Relaxed structures from a DFT study of Sr on Al's site in Al2SbAs (P-4m2)

They can include metastable forms and reference structures, such as a clean host or a free molecule. Learned potentials proposed many of the starting structures, and made any amorphous part.

A periodic cell (Al47As24Sb24Sr, atomic moments summing to 0.5 μB), relaxed in r2SCAN+rVV10 with forces of up to 0.11 eV/Å left:
96
Lattice="0 8.3578 11.8363 8.3578 -12.5367 0 8.3578 12.5367 0" pbc="T T T"
Sb 4.18 -4.164 0.004
Sb 12.555 -4.167 0.003
Sb 8.372 0.03 0.028
Sb 4.191 4.156 0.011
Sb 12.523 4.161 0.004
Sb 8.37 8.422 0.013
Sb 8.368 -12.351 0.06
Al 8.361 -6.179 1.64
Al 4.191 -2.072 1.603
Al 8.37 -2.052 1.634
Al 12.545 -2.073 1.601
Al 4.326 2.069 1.623
Al 8.386 2.124 1.614
Al 12.436 2.074 1.618
Al 4.196 6.27 1.579
Al 8.366 6.308 1.583
Al 12.534 6.271 1.576
Al 8.367 10.563 1.57
Sr 8.472 -9.813 1.961
As 6.258 -6.294 2.965
As 10.469 -6.302 2.966
As 6.275 -2.088 2.978
As 10.462 -2.091 2.981
As 6.366 2.098 2.984
As 10.403 2.099 2.989
As 6.278 6.276 2.952
As 10.452 6.274 2.953
As 6.277 10.463 2.955
As 10.456 10.46 2.955
As 14.289 2.064 3.135
As 2.586 2.063 3.268
Al 6.273 -4.185 4.332
Al 10.456 -4.189 4.335
Al 6.278 0.007 4.346
Al 10.459 0.005 4.347
Al 6.293 4.193 4.324
Al 10.452 4.194 4.329
Al 6.283 8.372 4.309
Al 10.445 8.369 4.308
Al 2.176 -0.048 4.393
Al 14.566 -0.018 4.362
Al 2.23 4.187 4.429
Al 14.528 4.159 4.377
Sb 8.366 -8.379 5.864
Sb 8.364 -4.183 5.922
Sb 8.368 -0.005 5.934
Sb 8.371 4.204 5.925
Sb 4.2 8.362 5.916
Sb 8.365 8.37 5.914
Sb 12.53 8.36 5.911
Sb 8.364 12.558 5.886
Sb 4.232 -0.041 6.001
Sb 12.518 -0.027 5.981
Sb 4.272 4.263 6.004
Sb 12.498 4.251 5.981
Al 8.37 -6.288 7.496
Al 8.366 -2.092 7.523
Al 4.151 2.117 7.488
Al 8.368 2.102 7.5
Al 12.58 2.116 7.487
Al 8.369 6.291 7.521
Al 4.174 10.426 7.544
Al 8.363 10.47 7.497
Al 8.367 14.632 7.499
Al 4.219 6.328 7.584
Al 12.531 6.316 7.566
Al 12.563 10.412 7.556
As 6.24 2.137 8.824
As 10.492 2.134 8.828
As 6.287 -2.137 8.894
As 10.449 -2.13 8.888
As 2.095 6.278 8.88
As 6.308 6.309 8.918
As 10.438 6.298 8.904
As 14.645 6.274 8.881
As 6.283 10.455 8.881
As 10.444 10.454 8.877
As 6.288 14.643 8.874
As 10.442 14.645 8.873
Al 6.146 0.009 10.122
Al 10.559 0.011 10.132
Al 2.088 4.194 10.242
Al 6.251 4.194 10.236
Al 10.48 4.193 10.236
Al 14.648 4.191 10.244
Al 6.274 12.551 10.232
Al 10.443 12.552 10.226
Al 2.043 8.338 10.292
Al 14.688 8.334 10.296
Al 6.288 8.386 10.273
Al 10.447 8.378 10.259
Sb 8.345 0.516 11.402
Sb 8.364 4.232 11.816
Sb 4.185 8.363 11.835
Sb 12.543 8.363 11.831
Sb 8.362 12.563 11.831

A periodic cell (Al23As12Sb12Sr, charge +1), relaxed in HSE06:
48
Lattice="-4.1789 -8.3578 -5.9181 4.1789 -8.3578 5.9181 -8.3578 4.1789 5.9181" pbc="T T T"
As -6.373 -6.289 -2.922
Al -2.206 -12.394 -1.661
Al -2.14 -8.359 -1.686
Al -6.265 -8.353 -1.614
Al -2.028 -4.264 -1.558
Al -6.325 -4.27 -1.549
Sb -4.155 -4.176 -0.056
Sb -8.327 -8.377 0.006
Sb -4.161 -8.381 -0.027
Sb -8.385 -4.141 0.031
Sb -4.173 -12.555 0.064
Sr 0.038 -14.246 1.084
Al -8.341 -6.264 1.536
Al -4.08 -6.263 1.491
Al -4.231 -10.426 1.606
Al -0.049 -2.257 1.587
Al -4.112 -2.118 1.561
Al 0.042 -6.385 1.739
Al -8.279 -2.107 1.666
Al -0.043 -10.476 1.994
As -10.49 -6.225 2.829
As -6.166 -6.216 2.815
As -6.164 -2.083 2.939
As 2.133 -10.488 3.037
As -6.317 -10.424 3.027
As -2.081 -6.319 2.996
As -10.289 -2.101 3.004
As -2.076 -2.131 2.98
As -2.209 -10.456 3.085
As 2.156 -6.266 3.062
Al -6.161 -8.223 4.233
Al -6.139 -4.182 4.236
Al -6.253 -12.603 4.303
Al -2.06 -4.201 4.349
Al -6.22 -0.02 4.324
Al -2.124 -8.36 4.416
Al 2.105 -8.404 4.367
Sb -8.366 -7.321 5.53
Sb -8.322 -4.39 5.762
Sb -8.332 3.83 5.802
Sb 0.012 -8.365 5.928
Sb -4.156 -4.179 5.947
Sb -8.302 -0.22 5.936
Sb -4.221 -8.373 5.985
Al -4.192 -6.264 7.518
Al -4.178 -2.077 7.52
Al -0.021 -6.315 7.555
As -2.107 -6.309 8.851

A periodic cell (Al23As12Sb12Sr, net moment 1 μB), relaxed in HSE06:
48
Lattice="-4.1789 -8.3578 -5.9181 4.1789 -8.3578 5.9181 -8.3578 4.1789 5.9181" pbc="T T T"
Sr -3.919 -6.152 -3.477
As -6.731 -6.278 -2.93
Al -6.435 -8.347 -1.655
Al -2.124 -12.565 -1.647
Al -6.479 -4.207 -1.643
Al -1.946 -8.422 -1.485
Al -1.938 -4.114 -1.448
Sb -4.242 -4.209 -0.151
Sb -4.232 -8.329 -0.146
Sb -8.455 -4.143 0.046
Al -4.233 -10.446 1.453
Al -4.192 -6.265 1.486
Al -4.099 -2.106 1.473
Al -8.343 -6.264 1.583
Al 0.002 -6.28 1.581
Al -8.19 -2.06 1.587
Al 0.087 -1.904 1.631
Al -0.014 -10.599 1.651
As -6.273 -10.452 2.881
As -2.181 -10.488 2.879
As -6.237 -6.267 2.904
As -2.124 -6.278 2.875
As 2.071 -6.302 2.94
As -6.1 -2.098 2.902
As -2.062 -2.065 2.88
As 2.06 -10.496 2.998
As -10.388 -6.24 2.992
As -9.581 -2.085 3.535
Al -6.258 -8.369 4.24
Al -2.147 -8.382 4.227
Al -2.119 -4.171 4.221
Al -6.314 -12.523 4.275
Al 2.061 -8.362 4.314
Al -6.253 -4.178 4.27
Al -6.274 -0.012 4.285
Sb -8.363 -8.441 5.795
Sb -0.069 -8.364 5.834
Sb -0.054 -4.207 5.832
Sb -8.379 -12.348 5.871
Sb -4.201 -8.363 5.877
Sb -4.177 -4.191 5.871
Sb -8.253 -4.303 6.014
Sb -4.231 -0.022 5.956
Sb -8.248 0.116 6.051
Al -0.26 -6.284 7.432
Al -4.283 -6.274 7.47
Al -4.215 -2.125 7.492
As -2.254 -6.273 8.858

A periodic cell (Al23As12Sb12Sr, charge -1), relaxed in HSE06 with forces of up to 0.14 eV/Å left:
48
Lattice="-4.1789 -8.3578 -5.9181 4.1789 -8.3578 5.9181 -8.3578 4.1789 5.9181" pbc="T T T"
Sr -4.118 -6.254 -3.715
As -6.838 -6.276 -2.754
Al -2.065 -12.516 -1.625
Al -6.405 -8.38 -1.599
Al -6.441 -4.16 -1.605
Al -1.928 -8.378 -1.514
Al -1.951 -4.139 -1.506
Sb -4.192 -8.329 -0.116
Sb -4.208 -4.2 -0.13
Sb -8.439 -4.129 0.053
Al -4.231 -10.44 1.494
Al -4.179 -6.256 1.507
Al -4.092 -2.107 1.501
Al -0.015 -10.55 1.552
Al -8.336 -6.252 1.591
Al 0.024 -6.268 1.598
Al -8.187 -2.046 1.596
Al 0.088 -1.977 1.556
As -6.276 -10.452 2.916
As -2.149 -10.467 2.877
As -6.225 -6.259 2.915
As -2.105 -6.265 2.897
As -6.103 -2.091 2.918
As -2.038 -2.072 2.891
As 2.03 -10.499 2.955
As 2.075 -6.29 2.987
As -10.407 -6.221 2.97
As -9.817 -2.072 3.328
Al -2.125 -8.373 4.241
Al -6.31 -12.555 4.282
Al -6.289 -8.351 4.276
Al 2.089 -8.403 4.302
Al -6.244 -4.173 4.287
Al -2.1 -4.164 4.252
Al -6.258 -0.002 4.294
Sb -8.354 -8.391 5.829
Sb -0.039 -8.372 5.842
Sb -0.02 -4.189 5.848
Sb -4.187 -8.358 5.87
Sb -4.167 -4.185 5.893
Sb -8.25 -4.224 6.014
Sb -8.265 0.048 6.02
Sb -4.224 -0.033 5.985
Al -0.213 -6.284 7.431
Al -4.284 -6.281 7.478
Al -4.223 -2.128 7.533
As -2.228 -6.286 8.83
Sb -4.194 -4.131 11.757

A periodic cell (Al23As12Sb12Sr, net moment 1 μB), relaxed in HSE06:
48
Lattice="-4.1789 -8.3578 -5.9181 4.1789 -8.3578 5.9181 -8.3578 4.1789 5.9181" pbc="T T T"
Sr -3.981 -6.2 -3.525
As -6.767 -6.272 -2.87
Al -2.129 -12.552 -1.65
Al -6.425 -8.349 -1.63
Al -6.465 -4.191 -1.624
Al -1.942 -8.401 -1.482
Al -1.95 -4.123 -1.46
Sb -4.221 -8.322 -0.133
Sb -4.234 -4.207 -0.137
Sb -8.447 -4.138 0.054
Al -4.227 -10.438 1.463
Al -4.191 -6.262 1.498
Al -4.097 -2.107 1.483
Al -0.017 -10.593 1.645
Al -8.342 -6.26 1.585
Al 0.002 -6.274 1.585
Al -8.181 -2.055 1.596
Al 0.084 -1.921 1.637
As -6.271 -10.453 2.882
As -2.175 -10.48 2.888
As -6.238 -6.263 2.91
As -2.12 -6.27 2.883
As 2.07 -6.297 2.945
As -6.097 -2.095 2.913
As -2.061 -2.06 2.893
As 2.059 -10.501 2.986
As -10.389 -6.224 2.994
As -9.649 -2.077 3.478
Al -6.246 -8.368 4.239
Al -2.139 -8.373 4.233
Al -2.113 -4.167 4.233
Al -6.286 -12.531 4.262
Al 2.042 -8.37 4.298
Al -6.245 -4.178 4.277
Al -6.266 -0.009 4.29
Sb -8.377 -12.408 5.825
Sb -8.36 -8.421 5.777
Sb -0.068 -8.365 5.845
Sb -0.049 -4.195 5.841
Sb -4.191 -8.363 5.88
Sb -4.172 -4.187 5.879
Sb -8.249 -4.293 6.015
Sb -4.228 -0.021 5.965
Sb -8.257 0.11 6.037
Al -0.244 -6.279 7.432
Al -4.278 -6.274 7.47
Al -4.216 -2.124 7.499
As -2.244 -6.279 8.851

A periodic cell (Al23As12Sb12Sr, charge +1), relaxed in DD-RSH-CAM:
48
Lattice="-4.1789 -8.3578 -5.9181 4.1789 -8.3578 5.9181 -8.3578 4.1789 5.9181" pbc="T T T"
As -6.329 -6.286 -2.963
Al -2.13 -8.354 -1.662
Al -2.197 -12.405 -1.649
Al -6.26 -8.34 -1.629
Al -6.318 -4.274 -1.573
Al -2.037 -4.262 -1.569
Sb -4.161 -4.177 -0.058
Sb -8.32 -8.371 0.003
Sb -4.17 -8.379 -0.019
Sb -8.375 -4.144 0.027
Sb -4.177 -12.554 0.065
Sr 0.088 -14.299 1.006
Al -8.341 -6.264 1.544
Al -4.088 -6.258 1.502
Al -4.235 -10.428 1.613
Al -0.045 -2.267 1.637
Al -4.115 -2.12 1.563
Al 0.038 -6.377 1.74
Al -8.279 -2.11 1.674
Al -0.045 -10.447 1.973
As -6.175 -6.212 2.827
As -10.477 -6.222 2.853
As -6.164 -2.081 2.944
As 2.129 -10.489 3.029
As -6.325 -10.423 3.03
As -2.086 -6.311 2.998
As -10.301 -2.106 2.999
As -2.088 -2.131 2.993
As -2.209 -10.455 3.078
As 2.155 -6.262 3.063
Al -6.171 -8.224 4.237
Al -6.157 -4.178 4.248
Al -6.244 -12.6 4.299
Al -6.217 -0.014 4.321
Al -2.129 -8.36 4.406
Al 2.087 -8.404 4.354
Al -2.068 -4.204 4.354
Sb -8.367 -7.335 5.535
Sb -8.322 -4.34 5.8
Sb -8.338 3.751 5.778
Sb 0.004 -8.365 5.931
Sb -8.306 -0.202 5.934
Sb -4.223 -8.376 5.989
Sb -4.164 -4.178 5.951
Al -4.192 -6.263 7.524
Al -4.182 -2.074 7.52
Al -0.009 -6.311 7.557
As -2.101 -6.305 8.849

A periodic cell (Al23As12Sb12Sr, net moment 1 μB), relaxed in DD-RSH-CAM:
48
Lattice="-4.1789 -8.3578 -5.9181 4.1789 -8.3578 5.9181 -8.3578 4.1789 5.9181" pbc="T T T"
Sr -3.915 -6.15 -3.471
As -6.731 -6.279 -2.937
Al -6.435 -8.346 -1.659
Al -2.121 -12.567 -1.646
Al -6.481 -4.208 -1.647
Al -1.948 -8.424 -1.487
Al -1.939 -4.114 -1.448
Sb -4.245 -4.21 -0.155
Sb -4.235 -8.327 -0.149
Sb -8.457 -4.144 0.046
Al -4.234 -10.445 1.453
Al -4.192 -6.265 1.486
Al -4.096 -2.108 1.472
Al -8.342 -6.264 1.584
Al 0.002 -6.279 1.581
Al -8.189 -2.06 1.587
Al 0.088 -1.899 1.632
Al -0.015 -10.604 1.651
As -6.273 -10.452 2.881
As -2.182 -10.487 2.878
As -6.236 -6.267 2.905
As -2.124 -6.278 2.875
As 2.07 -6.303 2.941
As -6.098 -2.098 2.9
As -2.061 -2.066 2.879
As 2.058 -10.496 2.998
As -10.387 -6.242 2.992
As -9.572 -2.086 3.542
Al -6.261 -8.369 4.241
Al -2.147 -8.383 4.226
Al -2.119 -4.171 4.22
Al -6.316 -12.522 4.275
Al 2.064 -8.362 4.316
Al -6.254 -4.178 4.268
Al -6.274 -0.013 4.283
Sb -8.362 -8.451 5.802
Sb -0.069 -8.364 5.833
Sb -0.052 -4.206 5.832
Sb -8.378 -12.337 5.878
Sb -4.202 -8.363 5.877
Sb -4.178 -4.19 5.871
Sb -8.253 -4.304 6.014
Sb -4.231 -0.022 5.955
Sb -8.247 0.118 6.052
Al -0.265 -6.284 7.43
Al -4.286 -6.273 7.471
Al -4.215 -2.125 7.494
As -2.257 -6.272 8.86

A periodic cell (Al23As12Sb12Sr, charge -1), relaxed in DD-RSH-CAM with forces of up to 0.16 eV/Å left:
48
Lattice="-4.1789 -8.3578 -5.9181 4.1789 -8.3578 5.9181 -8.3578 4.1789 5.9181" pbc="T T T"
Sr -4.118 -6.254 -3.706
As -6.843 -6.276 -2.754
Al -2.064 -12.516 -1.626
Al -6.405 -8.381 -1.601
Al -6.441 -4.159 -1.608
Al -1.929 -8.38 -1.515
Al -1.952 -4.138 -1.506
Sb -4.193 -8.327 -0.118
Sb -4.21 -4.201 -0.132
Sb -8.44 -4.129 0.053
Al -4.231 -10.439 1.493
Al -4.179 -6.255 1.507
Al -4.09 -2.108 1.5
Al -0.016 -10.555 1.553
Al -8.335 -6.252 1.592
Al 0.023 -6.268 1.599
Al -8.184 -2.046 1.595
Al 0.09 -1.973 1.556
As -6.277 -10.452 2.916
As -2.15 -10.466 2.875
As -6.224 -6.26 2.915
As -2.105 -6.265 2.897
As -6.101 -2.092 2.917
As -2.036 -2.073 2.89
As 2.028 -10.499 2.956
As 2.075 -6.291 2.988
As -10.406 -6.222 2.969
As -9.811 -2.072 3.33
Al -2.125 -8.373 4.239
Al -6.31 -12.555 4.281
Al -6.29 -8.352 4.275
Al 2.09 -8.403 4.302
Al -6.244 -4.173 4.285
Al -2.1 -4.164 4.251
Al -6.258 -0.002 4.292
Sb -8.354 -8.402 5.834
Sb -0.039 -8.373 5.841
Sb -0.019 -4.188 5.847
Sb -4.188 -8.357 5.87
Sb -4.167 -4.184 5.893
Sb -8.25 -4.226 6.016
Sb -8.264 0.05 6.02
Sb -4.224 -0.034 5.984
Al -0.217 -6.285 7.428
Al -4.286 -6.28 7.479
Al -4.224 -2.128 7.534
As -2.23 -6.285 8.83
Sb -4.193 -4.119 11.761

A periodic cell (Al23As12Sb12Sr, net moment 1 μB), relaxed in DD-RSH-CAM:
48
Lattice="-4.1789 -8.3578 -5.9181 4.1789 -8.3578 5.9181 -8.3578 4.1789 5.9181" pbc="T T T"
Sr -3.977 -6.198 -3.519
As -6.768 -6.272 -2.875
Al -2.126 -12.553 -1.65
Al -6.425 -8.349 -1.633
Al -6.466 -4.191 -1.628
Al -1.943 -8.403 -1.483
Al -1.951 -4.122 -1.46
Sb -4.223 -8.321 -0.135
Sb -4.237 -4.209 -0.141
Sb -8.448 -4.138 0.054
Al -4.227 -10.436 1.462
Al -4.191 -6.261 1.498
Al -4.095 -2.108 1.482
Al -0.018 -10.598 1.646
Al -8.341 -6.26 1.586
Al 0.002 -6.274 1.585
Al -8.18 -2.054 1.596
Al 0.085 -1.917 1.637
As -6.271 -10.452 2.883
As -2.176 -10.48 2.886
As -6.237 -6.263 2.911
As -2.12 -6.27 2.883
As 2.07 -6.298 2.946
As -6.095 -2.096 2.911
As -2.059 -2.06 2.892
As 2.057 -10.5 2.987
As -10.388 -6.226 2.993
As -9.64 -2.078 3.485
Al -6.248 -8.369 4.24
Al -2.139 -8.373 4.231
Al -2.113 -4.167 4.231
Al -6.288 -12.53 4.262
Al 2.045 -8.37 4.3
Al -6.246 -4.177 4.276
Al -6.266 -0.009 4.288
Sb -8.376 -12.398 5.831
Sb -8.36 -8.43 5.783
Sb -0.067 -8.365 5.844
Sb -0.048 -4.195 5.84
Sb -4.192 -8.362 5.88
Sb -4.172 -4.187 5.879
Sb -8.249 -4.294 6.015
Sb -4.229 -0.022 5.965
Sb -8.256 0.111 6.037
Al -0.249 -6.279 7.43
Al -4.281 -6.273 7.471
Al -4.217 -2.124 7.501
As -2.247 -6.279 8.851

A periodic cell (Al23As12Sb12Sr, atomic moments summing to 0.5 μB), relaxed in r2SCAN+rVV10 with forces of up to 0.20 eV/Å left:
48
Lattice="-4.1789 -8.3578 -5.9181 4.1789 -8.3578 5.9181 -8.3578 4.1789 5.9181" pbc="T T T"
Sr -3.987 -6.191 -3.541
As -6.78 -6.274 -2.875
Al -2.118 -12.556 -1.646
Al -6.432 -8.348 -1.629
Al -6.469 -4.194 -1.625
Al -1.936 -8.405 -1.487
Al -1.944 -4.123 -1.465
Sb -4.217 -8.322 -0.143
Sb -4.231 -4.203 -0.146
Sb -8.45 -4.129 0.055
Al -4.222 -10.442 1.459
Al -4.191 -6.26 1.496
Al -4.093 -2.102 1.482
Al -0.017 -10.598 1.644
Al -8.342 -6.256 1.583
Al 0.001 -6.272 1.578
Al -8.177 -2.054 1.599
Al 0.084 -1.917 1.635
As -6.264 -10.454 2.884
As -2.173 -10.479 2.89
As -6.237 -6.264 2.912
As -2.119 -6.27 2.883
As 2.065 -6.298 2.943
As -6.091 -2.098 2.916
As -2.06 -2.061 2.897
As 2.058 -10.499 2.987
As -10.389 -6.231 2.992
As -9.653 -2.079 3.469
Al -6.257 -8.369 4.246
Al -2.138 -8.372 4.238
Al -2.11 -4.168 4.238
Al -6.295 -12.53 4.27
Al 2.052 -8.369 4.301
Al -6.242 -4.179 4.283
Al -6.264 -0.007 4.291
Sb -8.379 -12.398 5.841
Sb -8.362 -8.431 5.795
Sb -0.06 -8.363 5.838
Sb -0.042 -4.2 5.836
Sb -4.196 -8.369 5.876
Sb -4.171 -4.185 5.884
Sb -8.248 -4.298 6.017
Sb -4.235 -0.022 5.971
Sb -8.253 0.118 6.036
Al -0.253 -6.282 7.428
Al -4.281 -6.279 7.467
Al -4.216 -2.122 7.505
As -2.25 -6.277 8.852
